DFT results

Calculations on trigonal Sn3N2 (tin(II) nitride) (P-3m1) with r2SCAN+rVV10 yield a ρ_calc of 7.03 g/cm^3, a cohesion energy of 3.93 eV per atom and a DOS at E_F of 0.183 per eV per atom.